amorphous phase of Ru36W54C10, melt-quenched / PBEsol (remark: a learned potential made the glass) / shortest distance from C to the nearest C 2.94 Å / shortest distance from C to the nearest Ru 1.98 Å / shortest distance from C to the nearest W 2.00 Å / shortest distance from Ru to the nearest Ru 2.33 Å / shortest distance from Ru to the nearest W 2.36 Å / shortest distance from W to the nearest W 2.55 Å
cobalt disilicide [#225], carbon atoms inserted at random interstitial positions, 2.9 per 100 lattice sites, begun near sites of Co, with those atoms pushed between the sites instead / PBEsol / shortest distance from C to the nearest C 3.23 Å / shortest distance from C to the nearest Co 2.14 Å / shortest distance from C to the nearest Si 1.86 Å / shortest distance from Co to the nearest Co 2.52 Å / shortest distance from Co to the nearest Si 2.13 Å / shortest distance from Si to the nearest Si 2.36 Å